Computed values

1. 6R-calcium disilicide [No. 166], neutral vacancy on the Ca sublattice (V_Ca), 24-site supercell: DFT (r2SCAN) (remark: doubtful) mean density of states in a window of roughly ±0.4 eV centred on EF 0.170 states/eV per atom
2. Ba2Sr7 [No. 162], neutral vacancy on the Sr sublattice (V_Sr) (next to 6 Ba and 6 Sr), 27-site supercell: DFT (PBEsol) (remark: doubtful: the moment doesn't fit the electron count, so bands are partly filled on this k-mesh) net spin magnetization integrated over the cell 5.151 Bohr magnetons, largest single-site spin moment (m_max) 0.184 Bohr magnetons